{"compound": "rhombohedral FeBiO₃", "space_group": "R3c, #161", "method": "r²SCAN+U", "maximum altermagnetic splitting ΔE_max [eV]": 0.32, "average AM spin splitting [eV]": 0.054, "energy of the lowest non-altermagnetic order relative to the lowest altermagnetic order [meV per magnetic atom]": 58.6}
{"compound": "Cu2O(SeO4)", "space_group": "P41212", "method": "r²SCAN+U+rVV10", "maximum altermagnetic splitting ΔE_max [eV]": 0.41, "average AM spin splitting [eV]": 0.065, "energy of the lowest non-altermagnetic order relative to the lowest altermagnetic order [meV per magnetic atom]": 2.4}
{"compound": "strontium iron fluoride Sr₅Fe₃F₁₉", "space_group": "Cc, #9", "method": "r²SCAN+U", "maximum altermagnetic splitting ΔE_max [eV]": 0.04, "average AM spin splitting [eV]": 0.006, "energy of the lowest non-altermagnetic order relative to the lowest altermagnetic order [meV per magnetic atom]": 0.0}
{"compound": "V₁₂Si₅O₂₄", "space_group": "C2, #5", "method": "r²SCAN+U", "maximum altermagnetic splitting ΔE_max [eV]": 0.15, "average AM spin splitting [eV]": 0.027, "energy of the lowest non-altermagnetic order relative to the lowest altermagnetic order [meV per magnetic atom]": 4.6}